Calculated properties

[r2SCAN] Zn8Cu15LiGe8S32(111) (space group P-4, tetragonal) (remark: may be polar): surface energy = 0.6 J/m²
[r2SCAN] Hf4LaN6 (space group C2/m, monoclinic): formation energy per atom = -1.7 eV atom⁻¹
[r2SCAN] SrBaO2 (space group R-3m, rhombohedral), interstitial Cu atom (remark: may include the filling of a band): binding energy of a single interstitial Cu atom = -3.75 eV
[r²SCAN+rVV10] strontium fluoride iodide (space group P4/nmm, tetragonal): formation energy per atom = -3.2 eV atom⁻¹
[r²SCAN+rVV10] Ga2CaAs2O7 (space group R32, rhombohedral): formation energy per atom = -2.0 eV atom⁻¹
[PBEsol+U+V (U and V by linear response)] Ti5PtBa6O18 (space group P3m1, trigonal), element: Pt: PBEsol+U+V band gap = 3.33 eV
[r²SCAN+rVV10] potassium tetraiodoaurate(III) (space group P2_1/c, monoclinic), neutral I vacancy defect, μ_I at the I-rich limit: E_form = 1.0 eV
[r2SCAN] CsNbN2 (space group Fd-3m) (remark: no self-trapped carrier was found): self-trapping energy for holes = 0.00 eV
[r2SCAN] chromium monophosphide (space group Pnma, orthorhombic): incompressibility = 86 GPa
[r2SCAN] Co2TaB2 (space group C2/m, monoclinic): modulus of rigidity = 158 GPa, Young's modulus = 394 GPa
[r²SCAN+rVV10] Tb3P2S (space group Immm, orthorhombic) (remark: 4f moments left out): magnetic moment per atom = 0.0 μ_B/atom
[r2SCAN] PdV20Si4C7 (space group Cmm2, orthorhombic): formation energy per atom = -0.5 eV atom⁻¹
[r²SCAN with the RPA's correction] Pt7Sn (space group Fm-3m), neutral Pt vacancy: RPA-corrected E_f(V_Pt) = 1.04 eV
[a search for surface states (r²SCAN)] orthorhombic perovskite LuNdO3 (remark: may differ on a face or cut of like energy; 4f levels left out): theoretical band gap narrowing due to unoccupied surface states = 1.48 eV, theoretical extent of occupied surface states into the band gap = 0.15 eV, theoretical energy range of the band gap covered by surface states = 1.63 eV
[derived from a search for surface states (r²SCAN)] Sr3Ge2B6O16 (space group P-1, triclinic): surface band gap as a percentage of the bulk gap at the semi-local level = 91 %
[RPA, on RPBE's structures] ZrTiC (space group C2/m), (100) surface, sites: 1: RPA adsorption energy of H = -1.38 eV
[r²SCAN+rVV10] SnTb2S5 (space group Pbam, orthorhombic): incompressibility = 89 GPa
[the study of a defect (r²SCAN, against HSE06's band edges)] bismuth oxysulphide (space group Pnnm, orthorhombic), Si replacing Bi: defect formation energy for a midgap Fermi level, minimized over the allowed atomic chemical potentials = 1.92 eV
[r2SCAN] Pt3V2 (space group Immm, orthorhombic): magnetic moment per atom = 0.0 μ_B/atom
[PBEsol] Al5CuW2 (space group P4/mmm, tetragonal): density = 8.16 g/cm^3, formation energy ΔE_cp relative to the most competing phases = 36 meV per atom, electronic DOS g(E_F) = 0.12 per eV per atom
[r2SCAN] Cu4La3Si4(013) (space group Immm, orthorhombic): surface energy = 1.3 J/m²
[r2SCAN] SnCdCu2TeS3 (space group Cm, monoclinic): incompressibility = 64 GPa
[r²SCAN+rVV10] GaSc3O (space group Pm-3m, cubic): elongation of the Wulff shape = 1, Wulff shape flatness = 1, percentage area of the main crystallographic form in the equilibrium habit = 48 %, weighted surface energy γ̄ (Wulff shape) = 1.525 J/m², formation energy of a 5-nanometer particle = -1.480 eV atom⁻¹, sphericity of the equilibrium crystal shape = 0.95
[r2SCAN] Mn3Ni (space group P63/mmc): average energy of a set of vacancies = 1.64 eV
[r²SCAN+rVV10] α-MnS (space group Fm-3m): theoretical energy gap = 1.6 eV
[the study of a defect (r²SCAN+rVV10, against HSE06's band edges)] BiInTe3 (space group P21/m), interstitial Co: defect formation energy for a midgap Fermi level, minimized over the allowed atomic chemical potentials = 1.04 eV, formation energy of the interstitial with the Fermi level at midgap, referenced to the pure element = 1.02 eV
[r²SCAN, against HSE06's band edges] beta-CdP2 (space group P43212), Na on Cd's site: acceptor level above the VBM = 0.20 eV, energy separation between the deepest defect level and the nearest band edge = 0.20 eV
[r2SCAN] TiHf2O6 (space group P2_1/c, monoclinic): density = 8.32 g/cm^3, formation energy ΔE_cp relative to the most competing phases = 18 meV per atom, cohesive energy = 7.45 eV atom⁻¹
[r2SCAN] ZrCuSiAs-type LaZnAsO (space group P4/nmm): density = 6.44 g/cm^3, formation energy ΔE_cp relative to the most competing phases = -130 meV per atom, cohesive energy = 4.86 eV atom⁻¹
[r²SCAN+rVV10] ZnCd4Se5(11-23) (space group R3m, rhombohedral): surface energy = 0.6 J/m²
[r2SCAN] HfTi2C2 (space group R-3m): magnetic moment per atom = 0.0 μ_B/atom
[r2SCAN] CoCuLi2O4 (space group P2/m, monoclinic): maximum local magnetic moment = 0.98 Bohr magnetons, μ_0M = 0.00 T, min(E_non-FM) − E_FM = -9 meV per magnetic atom